DFT results

formula & symmetry & case & functional & remark & result \\
\hline
PdSi & Pnma & 0.2 at.% excess Si & PBEsol + transition-state theory with r2SCAN vibrations & the same calculation in r2SCAN missed its lab check on diffusion in compounds; a lower path may exist & activation energy for net-transport (non-tracer) diffusion of whole formula units along the a axis at 300 °C 2.70 eV; log10[D$_f$.u. (cm² s⁻¹)] for net mass transport, not tracer diffusion, at 100 °C, ∥ a -36.6; log10[D$_f$.u. (cm² s⁻¹)] for net mass transport, not tracer diffusion, at 300 °C, ∥ a -24.0; log10[D$_f$.u. (cm² s⁻¹)] for net mass transport, not tracer diffusion, at 400 °C, ∥ a -20.6 \\
the sublimation 1/2 Mg2(iPr-amd)4(s) → MgC16H34N4(g) & - & molecular crystal, space group C2/c, 2 formula units per primitive cell & rev-vdW-DF2 & this method missed its lab check on differences between like compounds; this functional's sublimation energies depend on the pseudopotentials & ΔE$_{sub}$ (static, no vibrations) 140.7 kJ mol⁻¹; enthalpy of sublimation at 298 K, estimated as the static sublimation energy minus 2RT 135.7 kJ mol⁻¹ \\
Heusler ScPd$_2$In & Fm$\bar{3}$m & crystal structure from r2SCAN & r2SCAN + Boltzmann transport with a constant mean free path & not checked against measurements; the lattice has imaginary phonons at 295 K in one or more functionals & relative resistivity change in a transverse magnetic field (orbital effect, averaged over three axes, B times mean free path of 100 T nm) 0.93 %; relative resistivity change in a transverse magnetic field (orbital effect, averaged over three axes, B times mean free path of 1000 T nm) 28 %; longitudinal orbital magnetoresistance Δρ/ρ at Bℓ = 100 T nm, averaged over three axes 0.32 %; longitudinal orbital magnetoresistance Δρ/ρ at Bℓ = 1000 T nm, averaged over three axes 8.7 % \\
gas-phase dissociative electron attachment e⁻ + Ir(hfac)(C2H4)2 → Ir(C2H4)2 + hfac⁻ & - & hfac: hexafluoroacetylacetonato & PBE0-D3(BJ)//ωB97X-D3(BJ) & not checked against measurements & thermodynamic threshold energy at 0 K 0.06 eV \\
free pair of neutral sodium and zinc atoms & - & zero of energy at infinitely separated atoms, lowest electronic state obtained & scalar-relativistic PBE0 & not checked against measurements & interaction energy at a separation of 2.8 Å -0.022 eV \\
cyclo[CH(CH$_2$CH$_3$)CH$_2$CH$_2$CH$_2$CH$_2$CH$_2$] surface species on molybdenum (111) & - & - & rev-vdW-DF2 & - & change in zero-point energy upon adsorption -0.05 eV; net charge of the adsorbed species by Bader analysis -0.13 e; ΔWF on adsorption, 1.2 nm² per adsorbate -0.56 eV; top harmonic vibrational frequency of the adsorbed species 3006 cm-1 \\
reactant complex of the gas-phase reaction Hf(CH3O)(MeCp)2(CH3) + cyclo[OSiH2OSiH2] → Hf(OSiH2OSiH2OCH3)(MeCp)2(CH3) & - & singlet; second reactant: a molecular model of a siloxane ring of two Si; surface modeled: silica & ωB97X-D3(BJ) & - & Hf-O bond length (bond that breaks during the reaction) 2.20 angstrom; MBO(Hf–O) for the bond broken during the reaction 0.39; Si-O bond length (bond that breaks during the reaction) 1.72 angstrom; MBO(Si–O) for the bond broken during the reaction 0.97; Hf–O distance (bond formed in the reaction) 4.12 angstrom; Mayer bond order for the hafnium–oxygen bond established in the course of the reaction 0.00 \\
splitting of an adsorbed NHNH molecule into 2 NH adspecies on Ru(10$\bar{1}$5) & - & - & harmonic transition-state theory on optB88-vdW//rev-vdW-DF2 & the same calculation in rev-vdW-DF2 missed its lab check on barriers & log10 of the forward rate coefficient in s⁻¹ at 200 °C 7.6; log10 of the forward rate coefficient in s⁻¹ at 300 °C 8.6; log10 of the forward rate coefficient in s⁻¹ at 400 °C 9.4; log10 of the reverse rate constant in s⁻¹ at 300 °C, per site at unit coverages -5.0; log10 γ at 300 °C, γ = reaction probability per gas-surface collision 0.0 \\